Computed values

LaPtInGa2 in P4/nmm, (100) surface, 8.8 Å film by r2SCAN+D3(BJ) → average DOS within approximately ±0.2 eV of the Fermi level 0.570 states/eV per atom
CsVSe3 in C222_1, No. 20, (110) face, 12.9 Å slab by PBEsol → electron work function 3.74 eV